{"formula": "Ta2CrMn2Co", "sg": "C2/m", "xc": "SevenNet-0 (machine-learned potential)", "enthalpy of formation [eV atom⁻¹]": -0.23}
{"formula": "Pb3SnS2Se2", "sg": "Cmmm", "case": "at 2 GPa", "xc": "DFT-r2SCAN", "lattice constant a [angstrom]": 8.437, "b [angstrom]": 11.96, "unit cell dimension c [angstrom]": 4.219, "D_calc [g/cm³]": 7.511, "average nearest-neighbour interatomic distance [angstrom]": 2.967, "shortest Pb–neighbor distance in the first coordination shell [angstrom]": 2.983}
{"formula": "Ni2Ta2Y", "sg": "I4/mmm", "xc": "DFT (LDA)", "D(E) averaged from about 0.2 eV below to about 0.2 eV above EF [states/eV per atom]": 1.373}
{"formula": "AsLa2P4Sc3", "sg": "Imm2", "case": "+2.4% biaxial strain in the (010) plane, other dimensions held", "xc": "DFT-PBEsol", "D(E) averaged from about 0.2 eV below to about 0.2 eV above EF [states/eV per atom]": 0.131, "ΔE vs. the undeformed cell [meV atom⁻¹]": 16.50, "average in-plane stress (tensile positive) [GPa]": 4.702}
{"formula": "OSc3Sn", "sg": "Pm-3m", "xc": "DFT (LDA)", "remark": "without LO-TO splitting", "ω_max(Γ) [cm-1]": 476}
{"formula": "Mg3Zn2Te5", "sg": "I-4m2", "case": "+1.5% uniaxial strain along [001]", "xc": "DFT (LDA)", "volume [Å^3/atom]": 30.8}
{"formula": "AgBaGaZn2", "sg": "Imm2", "case": "at 4 GPa", "xc": "DFT-PBEsol", "D(E) averaged from about 0.2 eV below to about 0.2 eV above EF [states/eV per atom]": 0.481}
{"formula": "Pt3S", "sg": "Cmcm", "xc": "DFT-r2SCAN", "enthalpy of formation [eV atom⁻¹]": -0.02}
{"formula": "GaS", "sg": "R-3m", "case": "-3% uniaxial strain along [11-20]", "xc": "rev-vdW-DF2", "ΔE vs. the undeformed cell [meV atom⁻¹]": 6.450, "stress along the uniaxial loading direction (positive for tension) [GPa]": -3.191}
{"formula": "Pb2Se3Zn", "sg": "Cc", "xc": "DFT (LDA)", "remark": "doubtful: the result may owe much to the strain of another method's geometry", "calculated direct band gap [eV]": 1.366}
{"formula": "ordered Cs0.5Rb0.5O", "sg": "Imm2", "xc": "DFT (LDA)", "enthalpy of formation [eV atom⁻¹]": -1.51}
{"formula": "Br6CsV", "sg": "C2/m", "xc": "DFT-r2SCAN", "enthalpy of formation [eV atom⁻¹]": -1.22}